Simulation summary

* CaZn2GaGe (space group Imm2): DFT-r2SCAN compression modulus 66 GPa
* PrP3O9 (space group #20): DFT-r2SCAN c-axis electron effective mass 0.60 mₑ, electron effective mass along a 0.71 mₑ, b-axis electron effective mass 0.78 mₑ
* Ba2CuHfS5 (space group #36): r2SCAN+rVV10 density of states at the Fermi energy including spin-orbit interaction 0.36 per eV per atom
* Sr3MoN4 (space group #61): DFT-r2SCAN electron effective mass along a 0.83 mₑ, c-axis electron effective mass 1.2 mₑ, b-axis electron effective mass 4.2 mₑ
* Ti5Ta5Mo2 (space group #12): DFT-r2SCAN plasma frequency 3.80 eV, root mean square (RMS) electron velocity on the Fermi surface 2.86 ×10⁵ m/s, ρ·λ 10.7 ×10⁻¹⁶ Ω m², ωp,min 3.54 eV, highest plasma frequency ωp in any direction 4.09 eV, ρλ product along the best axis 9.19 ×10⁻¹⁶ Ω m²
* ordered Zr1.5Ti1.5Au (space group #25): DFT-r2SCAN plasma frequency 2.45 eV, root mean square (RMS) electron velocity on the Fermi surface 2.16 ×10⁵ m/s, ρ·λ 19.4 ×10⁻¹⁶ Ω m², ωp,min 2.25 eV, highest plasma frequency ωp in any direction 2.62 eV, ρλ product along the best axis 17.5 ×10⁻¹⁶ Ω m²
* La2NiPdO6 (space group R-3): DFT-HSE06 theoretical Eg (direct) 2.91 eV
* ordered NbW1.5Mo0.5 (space group #74): DFT-r2SCAN hyperbolic bandwidth 0.00 eV, mean imaginary dielectric constant ε₂ due to interband transitions at wavelengths of 800 to 2500 nm 31